DFT results

Formula & System & Theory & Remark & Result \\
\hline
the aqueous oxidation of the Ga-As bond of Ga(OH)2(H2O)-AsH2 (a cluster model of GaAs) by H2O2 & 3 further explicit waters, etchant at 1 mol/L, multistep oxidation & ωB97M-V/SMD//B3LYP-D4 & this method missed its lab check; includes the metal's uptake of water; the metal may hold too few waters & electronic energy of the first transition state relative to the separated reactants (Ga-O forms, Ga-O breaks and 3 H transfers) -1.6 kJ/mol; relative electronic energy of the intermediate with the bond uncleaved and a new ligand other than water at the metal center (separated reactants = 0) -62.9 kJ/mol \\
the aqueous cleavage of the Y-O bond of Y(OH)F(H2O)-OY(OH)2(H2O) (a cluster model of Y2O3) by HF & 3 further explicit waters, etchant at 1 mol/L, a path on which the metal first binds the new group & ωB97M-V/SMD//B3LYP-D4 & this method missed its lab check; includes the metal's uptake of water; the metal may hold too few waters; forms with a further bridge, which can be much lower, were left out & electronic energy of TS1 (Y–F bond formation) relative to the isolated reactants -166.1 kJ/mol; relative electronic energy of the intermediate with the bond uncleaved and a new ligand other than water at the metal center (separated reactants = 0) -208.4 kJ/mol; electronic energy of TS2 (Y-O bond cleavage) relative to the separated reactants -159.9 kJ/mol \\
aqueous SiH₂(OH)-Ge(SiH₃)₃ + HF₂⁻ reaction (Si–Ge cleavage, SiGe cluster model) & 3 additional explicit H₂O, etchant at 1 mol L⁻¹, associative reaction path & ωB97M-V/SMD//B3LYP-D4 & this method missed its lab check; no saddle was found, so a constrained structure stands in for it & electronic energy of TS1 (Si–F bond formation) relative to the isolated reactants -33.8 kJ/mol \\
aqueous cleavage of the Si-O bond of Si(CH3)(OH)2-OSiH3 (a cluster model of a low-k organosilicate) by water (helped by F⁻) & 3 additional explicit H₂O, etchant at 1 mol L⁻¹, associative reaction path & ωB97M-V/SMD//B3LYP-D4 & this method missed its lab check; no saddle was found, so a constrained structure stands in for it & TS1 electronic energy relative to infinitely separated reactants (Si-O bond forming, H transferring) 16.5 kJ/mol \\
the aqueous oxidation of the Si-Si bond of SiHF2-SiH3 (a cluster model of silicon) by H2O2 with F⁻ & 3 further explicit waters, etchant at 1 mol/L, its parts already together, multistep oxidation & ωB97M-V/SMD//B3LYP-D4 & this method missed its lab check; no saddle was found, so a constrained structure stands in for it & electronic energy of TS1 (Si–O bond formation) relative to the isolated reactants -30.1 kJ/mol \\
Ge–Ge bond rupture on NH₂O⁻ attack in aqueous medium (germanium represented by the cluster GeH(GeH₃)(OH)–GeH₃) & 3 additional explicit H₂O, etchant at 1 mol L⁻¹, associative reaction path & ωB97M-V/SMD//B3LYP-D4 & this method missed its lab check; no saddle was found, so a constrained structure stands in for it & electronic energy of TS1 (Ge–O bond formation) relative to the isolated reactants -31.6 kJ/mol \\
Si–Si bond scission in SiF₃-SiH₃ (Si cluster model) by aqueous F⁻ in the presence of NH₄⁺ & 3 additional explicit water molecules, 1 M preassociated etchant, associative pathway & ωB97M-V/SMD//B3LYP-D4 & this method missed its lab check; no saddle was found, so a constrained structure stands in for it & electronic energy of TS1 (Si–F bond formation) relative to the isolated reactants -26.9 kJ/mol \\